| crystal | system | functional | remark | A_iso(29Si) of the atom with the highest spin population, q = -1 [MHz] |
|---|---|---|---|---|
| La on Si's site with added H near the interface of nitrided SiO2 on the polar faces of 4H-SiC | 2.9 Å into the 4H-SiC from interface 1, the Si face, (0001), of 4H-SiC against nitrided SiO2 | hybrid DFT (HSE06) | one site in one model; this method missed its lab check | -654.7 |